Simulation summary

Task: estimate the optB88-vdW result for NbW2S4 [C2/m].
Answer: average DOS within approximately ±0.2 eV of the Fermi level 0.481 states/eV per atom